Simulation summary

r²SCAN ΔSCF on r²SCAN+rVV10 geometries run on amorphous SiO2 with 4.1 OH per nm², Ga atom (in a molecule with no bond to the surface; bonded to 3 C) of intact adsorbed GaEt3, coverage 0.69 per nm² (remark: its lab check passed, but had no case like this; one small patch, and a learned potential made the glass; the surface is metastable, as it has a lower form; its calibration, in a metal, may not carry over) finished: Ga 2p3/2 XPS binding energy referred to the vacuum level of the surface before adsorption and calibrated to a single measured peak = 1121.33 eV
DFT (r2SCAN) run on a Ge dangling bond (backed by two Si and one Ge) near the interface of SiO2 on relaxed Si0.5Ge0.5(001), 1.4 Å into the Si0.5Ge0.5 from interface 1, total charge 0, reaction: Ge• + H2 → Ge-H + H (remark: one path at one site in one model; the released atom ends up bonded, not free; the same calculation in HSE06 missed its lab check) finished: activation energy of the forward reaction = 1.32 eV, E_TS − E_FS = 0.93 eV, reaction energy = 0.39 eV
dielectric-dependent range-separated hybrid r²SCAN run on free-standing 2H-MoTe2 monolayer with an Te interstitial inside the layer (remark: a charge is only barely stable) finished: most stable charge state for E_F at midgap = 0.00 e, largest stable q (signed) = 2 e, lowest thermodynamically stable charge state = -1 e
transition-state theory on HSE06-D3(BJ)//r²SCAN+rVV10 run on otherwise H-terminated Si(001)-(2×1) with nonrebonded SB steps, reaction Si3H8(g) → Si2H5* + SiH3* (dissociative adsorption) at two neighbouring atoms of a step's edge (bare Si and bare Si), slab model with a 4.73 nm² lateral cell (remark: r2SCAN+rVV10 missed its lab check on barriers; a spin crossing wasn't calculated) finished: log10(k/s⁻¹) from the adsorbed state at 800 °C = 9.0, log10(k/s⁻¹) from the adsorbed state at 1000 °C = 9.5